crystal, space group, method, ΔHf [eV atom⁻¹]
monoclinic SiGe, Cm, PET-MAD-S 1.6 (machine-learned potential), 0.00